DFT results

formula & space group & method & result \\
\hline
tetragonal Hf5 Ir1 Ru4 & P4/mmm & r2SCAN meta-GGA & mean Bader basin volume (Hf) 12.7 Å³; mean Bader basin volume (Ru) 20.9 Å³; mean Bader basin volume (Ir) 22.3 Å³ \\
tetragonal Au12 Cu3 Zn1 & P4/mmm & r2SCAN meta-GGA & mean Bader basin volume (Cu) 11.5 Å³; mean Bader basin volume (Au) 17.8 Å³; mean Bader basin volume (Zn) 11.4 Å³ \\
monoclinic I2 O6 Pb3 Se2 & C2/c & r2SCAN meta-GGA & mean Bader basin volume (Pb) 23.0 Å³; mean Bader basin volume (Se) 17.5 Å³; mean Bader basin volume (I) 45.8 Å³; mean Bader basin volume (O) 15.0 Å³ \\
SrCaCu2O4 & I4/mmm & r2SCAN+U & mean Bader basin volume (Sr) 14.7 Å³; mean Bader basin volume (Ca) 11.8 Å³; mean Bader basin volume (Cu) 11.6 Å³; mean Bader basin volume (O) 12.6 Å³ \\
tetragonal Co2 Cr1 Rh1 & I$\bar{4}$m2 & r2SCAN meta-GGA & mean Bader basin volume (Cr) 10.0 Å³; mean Bader basin volume (Co) 11.5 Å³; mean Bader basin volume (Rh) 16.1 Å³ \\
monoclinic As1 Cu1 P1 & P2$_1$/c & r2SCAN meta-GGA & mean Bader basin volume (Cu) 14.4 Å³; mean Bader basin volume (As) 20.7 Å³; mean Bader basin volume (P) 18.2 Å³ \\
rhombohedral Co9 Mn1 Ti2 & R3m & r2SCAN meta-GGA & mean Bader basin volume (Ti) 9.1 Å³; mean Bader basin volume (Mn) 10.6 Å³; mean Bader basin volume (Co) 12.4 Å³ \\
orthorhombic Ir5 V1 Zr6 & Cmmm & r2SCAN meta-GGA & mean Bader basin volume (Zr) 13.2 Å³; mean Bader basin volume (V) 15.0 Å³; mean Bader basin volume (Ir) 23.8 Å³ \\
CeNiScSe3 & Cmcm & r2SCAN meta-GGA & mean Bader basin volume (Ce) 20.6 Å³; mean Bader basin volume (Ni) 13.6 Å³; mean Bader basin volume (Sc) 10.8 Å³; mean Bader basin volume (Se) 27.0 Å³ \\
Tm4Ni2InGe4 & C2/m & r2SCAN meta-GGA & mean Bader basin volume (Tm) 15.8 Å³; mean Bader basin volume (Ni) 15.1 Å³; mean Bader basin volume (In) 26.5 Å³; mean Bader basin volume (Ge) 22.1 Å³ \\
monoclinic Au6 Pd2 Zr1 & C2/m & r2SCAN meta-GGA & mean Bader basin volume (Zr) 12.3 Å³; mean Bader basin volume (Pd) 16.4 Å³; mean Bader basin volume (Au) 18.3 Å³ \\
NaGaTe2 & I4/mcm & r2SCAN+rVV10 & mean Bader basin volume (Na) 10.8 Å³; mean Bader basin volume (Ga) 16.6 Å³; mean Bader basin volume (Te) 42.9 Å³ \\
tetragonal Ga2 Mo2 Y1 & I4/mmm & r2SCAN meta-GGA & mean Bader basin volume (Y) 15.4 Å³; mean Bader basin volume (Mo) 18.6 Å³; mean Bader basin volume (Ga) 19.1 Å³ \\
BaRuZn3 & Imma & r2SCAN meta-GGA & mean Bader basin volume (Ba) 27.6 Å³; mean Bader basin volume (Ru) 24.0 Å³; mean Bader basin volume (Zn) 19.8 Å³ \\
Gd2S3-type scandium sesquioxide & - & r2SCAN meta-GGA & mean Bader basin volume (Sc) 8.2 Å³; mean Bader basin volume (O) 11.7 Å³ \\
orthorhombic Al3 Ba1 Pt2 & Cmcm & r2SCAN meta-GGA & mean Bader basin volume (Ba) 26.2 Å³; mean Bader basin volume (Pt) 31.2 Å³; mean Bader basin volume (Al) 10.6 Å³ \\
rhombohedral Cr4 Se8 Sn1 & R$\bar{3}$m & r2SCAN meta-GGA & mean Bader basin volume (Cr) 10.6 Å³; mean Bader basin volume (Sn) 20.1 Å³; mean Bader basin volume (Se) 29.7 Å³ \\
Hf3NbRh2 & P4/mmm & r2SCAN meta-GGA & mean Bader basin volume (Hf) 14.7 Å³; mean Bader basin volume (Nb) 20.9 Å³; mean Bader basin volume (Rh) 21.5 Å³ \\
tetragonal Ca1 In5 Ir1 & P4/mmm & r2SCAN meta-GGA & mean Bader basin volume (Ca) 14.1 Å³; mean Bader basin volume (Ir) 25.3 Å³; mean Bader basin volume (In) 24.8 Å³ \\
tetragonal Fe1 Ge1 O4 Zn1 & P4$_1$22 & r2SCAN+U & mean Bader basin volume (Zn) 8.7 Å³; mean Bader basin volume (Fe) 11.6 Å³; mean Bader basin volume (Ge) 6.1 Å³; mean Bader basin volume (O) 12.0 Å³ \\
orthorhombic Hf1 Mg1 Se3 & Cmc2$_1$ & r2SCAN+rVV10 & mean Bader basin volume (Mg) 6.0 Å³; mean Bader basin volume (Hf) 13.6 Å³; mean Bader basin volume (Se) 34.2 Å³ \\
triclinic C2 Cs1 O6 Tl2 & P$\bar{1}$ & r2SCAN meta-GGA & mean Bader basin volume (Cs) 36.6 Å³; mean Bader basin volume (Tl) 24.1 Å³; mean Bader basin volume (C) 3.3 Å³; mean Bader basin volume (O) 16.0 Å³ \\
monoclinic Os1 S1 Sb1 & P2$_1$/c & r2SCAN meta-GGA & mean Bader basin volume (Os) 17.6 Å³; mean Bader basin volume (Sb) 20.8 Å³; mean Bader basin volume (S) 17.7 Å³ \\
monoclinic Bi2 Np1 Se6 Tl3 & C2/m & r2SCAN+rVV10 & mean Bader basin volume (Tl) 30.7 Å³; mean Bader basin volume (Bi) 24.0 Å³; mean Bader basin volume (Np) 22.4 Å³; mean Bader basin volume (Se) 32.4 Å³ \\
triclinic O8 Te3 Yb1 & P$\bar{1}$ & r2SCAN meta-GGA & mean Bader basin volume (Yb) 13.3 Å³; mean Bader basin volume (Te) 13.9 Å³; mean Bader basin volume (O) 13.3 Å³ \\
CuVTe2 & P21/m & r2SCAN meta-GGA & mean Bader basin volume (Cu) 14.8 Å³; mean Bader basin volume (V) 12.2 Å³; mean Bader basin volume (Te) 32.6 Å³ \\
monoclinic Au3 Ba3 Mg1 & C2/m & r2SCAN meta-GGA & mean Bader basin volume (Ba) 31.0 Å³; mean Bader basin volume (Mg) 10.4 Å³; mean Bader basin volume (Au) 40.5 Å³ \\
orthorhombic Ag3 Se2 Ta1 Te2 & Cmm2 & r2SCAN+rVV10 & mean Bader basin volume (Ag) 23.4 Å³; mean Bader basin volume (Ta) 16.4 Å³; mean Bader basin volume (Te) 42.3 Å³; mean Bader basin volume (Se) 34.3 Å³ \\
triclinic Au4 Pd7 Y1 & P$\bar{1}$ & r2SCAN meta-GGA & mean Bader basin volume (Y) 12.8 Å³; mean Bader basin volume (Pd) 16.2 Å³; mean Bader basin volume (Au) 17.9 Å³ \\
orthorhombic As3 In1 Sr3 & Cmce & r2SCAN+rVV10 & mean Bader basin volume (Sr) 21.1 Å³; mean Bader basin volume (In) 20.5 Å³; mean Bader basin volume (As) 42.6 Å³ \\
tetragonal Al5 Au1 Ru4 & P4/mmm & r2SCAN meta-GGA & mean Bader basin volume (Ru) 22.2 Å³; mean Bader basin volume (Au) 22.8 Å³; mean Bader basin volume (Al) 5.2 Å³ \\
hexagonal Ga1 Ni3 Y2 & P6$_3$/mmc & r2SCAN meta-GGA & mean Bader basin volume (Y) 14.9 Å³; mean Bader basin volume (Ni) 16.4 Å³; mean Bader basin volume (Ga) 16.9 Å³ \\